{"formula": "trigonal ordered Zr0.5Hf0.5SSe", "sg": "P-3m1, trigonal", "case": "neutral antisite S on the Se sublattice, 24-atom supercell, referenced to the pure elements", "xc": "PBE+D3(BJ)", "defect formation energy [eV]": -0.57}
{"formula": "MnNi3Ti2O8", "sg": "R-3m", "xc": "rigid-ion Morse (force field)", "atomic volume [Å3/atom]": 10.8}
{"formula": "cubic GaIrLi2(110) slab", "sg": "F-43m, cubic", "case": "slab thickness = 4.2 Å", "xc": "PBEsol", "surface energy γ [J m⁻²]": 1.07}
{"formula": "BiSbSeTe2", "sg": "C2/m", "case": "sheet, 1 layer", "xc": "PBE+D3(BJ)", "remark": "doubtful", "mh* (harmonic average over directions) [m_e]": 0.776}
{"formula": "monoclinic AsGe5P5Si", "sg": "Cm, monoclinic", "case": "two-dimensional (2D) nanosheet, 1-layer", "xc": "PBEsol+D3(BJ)", "theoretical energy band gap [eV]": 1.50}
{"formula": "hexagonal La4MgOS6", "sg": "P6_3mc, hexagonal", "xc": "PBE", "theoretical largest energy gap near the Fermi level [eV]": 2.726, "theoretical ε(lowest unoccupied) − ε(highest occupied) [eV]": 2.726}
{"formula": "δ′-Ti2N", "sg": "I41/amd", "case": "neutral O interstitial, 30-atom cell, Ti-rich", "xc": "PBE", "remark": "doubtful: it includes the strain energy of another functional's geometry", "defect formation energy [eV]": -4.56}
{"formula": "rhombohedral ordered Mg0.5Cd0.5Sn0.5Si0.5O3", "sg": "R3, rhombohedral", "case": "Cu-on-Mg substitution, 1 of 4 replaced", "xc": "PBEsol", "total magnetization of the cell [μ_B]": 1, "maximum site-projected spin moment [μ_B]": 0.611}
{"formula": "orthorhombic Mg2O4Sn", "sg": "Pbam, orthorhombic", "xc": "PBEsol+D3", "remark": "doubtful: it includes the strain energy of another functional's geometry", "ΔHf [eV atom⁻¹]": -2.38}
{"formula": "rhombohedral AlN3Y2", "sg": "R3, rhombohedral", "case": "neutral Al vacancy (site 2 of 2), 24-atom supercell", "xc": "PBEsol", "average displacement of first-nearest-neighbor atoms away from the defect site [angstrom]": 0.485, "displacement d_max of the most displaced host atom [angstrom]": 0.533}
{"formula": "cubic Ir3Ni", "sg": "Pm-3m, cubic", "xc": "rSCAN", "remark": "doubtful", "ΔHf [eV atom⁻¹]": 0.08}
{"formula": "monoclinic AlAs3Ga3In2P3", "sg": "Cm, monoclinic", "xc": "rSCAN", "mh* (harmonic average over directions) [m_e]": 0.221}